compound  functional  energy relative to the starting structure [eV]
Si: the Si(001) surface with 4 O and 1 H added, structure 775575  Ours   (PBEsol)  -0.09
HfO2: the (−111) surface of monoclinic HfO2 with 2 F, 2 N, 1 O and 1 H added, structure 0f2a58  Ours   (PBEsol)  -8.37